formula	symmetry	functional	result
ZnGa2GeN4	I-4	the RPA on the volume (on PBEsol's orbitals)	volume by the RPA 11.43 Å³ per atom
BiAsSe3	R3m	rev-vdW-DF2	net magnetic moment 0.0 μB/atom
Ho6Bi2ON	Fm-3m	r²SCAN	density 11.04 g/cm³; energy above competing phases 249 meV/atom; states at Fermi level 0.95 per eV per atom
cubic BaFeO3	Pm-3m	r²SCAN+rVV10	formation energy -2.3 eV/atom
LaAl2Ge2	P-3m1	r²SCAN	shear modulus 39 GPa; Young's modulus 100 GPa
Li2ZnO2	Fdd2	r²SCAN	electronic permittivity by r2SCAN 3.31
Na2As2Se3S	P1	r²SCAN	theoretical band gap 1.3 eV
MnNiH	P4/mmm	r²SCAN	net magnetic moment 0.0 μB/atom